{"formula": "SrPdPtIn2", "sg": "P4/nmm, #129", "xc": "r2SCAN", "lightness in the CIE L*a*b* color space": 84, "CIELAB a*": -4, "b* value": 13, "CIELAB chroma C*": 14}